First-principles data

## La3P2Se in P-3m1
r²SCAN+rVV10 results
Fermi-level density of states: 0.26 per eV per atom

## MgNb5Ru6 in Immm
r²SCAN results
mean interband ε″ (800–2500 nm): 51

## La2Ag3Sn2 in C2/m
r²SCAN results
calculated band gap E_g: 0.00 eV

## Rb2ThUN4 in P2/m
r²SCAN results
per-atom electron population of the occupied U(6d) states: 2.0
occupied U 6d band center relative to the valence band maximum: -2.55 eV
per-atom electron population of the occupied U(5f) states: 2.6
occupied U 5f band center relative to the valence band maximum: -1.32 eV
per-atom electron population of the occupied N(2p) states: 3.9
occupied N 2p band center relative to the valence band maximum: -1.76 eV